First-principles data

fragmentation of surface-bound Co(CO)3(NO) into surface-bound Co(CO)3 and NO on CoAl(110) with Al/Co termination and a pre-existing Co adlayer of 17.6 atoms nm⁻², slab cell with a surface area of 0.91 nm² / RPBE//rev-vdW-DF2 (remark: may include the slab's own magnetism; no saddle was found on the path; the clean surface's value is doubtful) / energy of the proposed path's top less that on the clean surface, both relative to the gas: 0.50 eV
4H-SiC [#186], (Mg_Si–B_Si) defect complex, minimum-energy configuration at every charge state / HSE (remark: the spin is unsure; not checked against measurements) / relaxation volume (charge 0): 0.8 Å³ / slope of the formation energy with tensile biaxial strain in the (001) plane (charge 0): -29 meV/% / slope of the formation energy with tensile strain under uniaxial stress along [100] (charge 0, minimum over orientations): -26 meV/% / slope of the formation energy with tensile strain under uniaxial stress along [100] (charge 0, maximum over orientations): 9 meV/%
bare amorphous HfO2, etch step NF3(g) → 2 F (each on 1 Hf) + NF (on 1 O), with the surface's Hf-O parted (NF3 breaking its N-F bond), 1.19 nm² cell / ωB97M-V//r²SCAN+rVV10 (remark: not checked against measurements; one patch of a glass that a learned potential made) / adsorption energy before reaction (negative if bound): -0.58 eV / reaction energy (from the separated reactants to the product): -5.04 eV
diamond cubic Si [#227], (Zn_Si–Sn_Si) defect complex, minimum-energy configuration at every charge state / r²SCAN / transition level above valence band (-1/-2): 0.73 eV / pressure coefficient of the transition level's height above the valence band (-1/-2): 0 meV/GPa / pressure coefficient of the transition level's depth below the conduction band (-1/-2): -18 meV/GPa